- SnMoTe4, sheet: optB88-vdW (remark: doubtful) workfunction 4.7 eV